Simulation summary

r2SCAN meta-GGA gives orthorhombic Dy2S3 [#62] (remark: 4f moments left out) a net spin moment of 0.0 Bohr magnetons per atom. r2SCAN meta-GGA gives rhombohedral AgTeO3 [#148] a density of 7.37 g cm⁻³, a ΔE vs. competing phases of 125 meV per atom and an energy of cohesion of 3.41 eV atom⁻¹. r2SCAN+rVV10 gives La2Zn3Cl12 [C2/c] a ΔH_f of -2.0 eV atom⁻¹. r2SCAN meta-GGA gives the (20-3) surface plane of monoclinic Zr3O3N2 [#8] a surface energy γ of 1.2 J m-2. r2SCAN meta-GGA gives tetragonal Ba2Sc4Os2SnGe [#129] an average volume per atom of 25 Å3/atom. r2SCAN+rVV10 predicts that triclinic (H3O)3(N2O5)(NO3)3 [#1] has a self-trapping energy of the hole polaron of 1.60 eV and a self-trapped hole (STH) level above E_v of 3.36 eV. r2SCAN meta-GGA gives the (010) surface plane of orthorhombic Ho2Pt [#62] a surface energy γ of 1.2 J m-2. HSE06 hybrid DFT predicts that SrNb6O16 [Amm2] has a computed bandgap energy of 3.1 eV.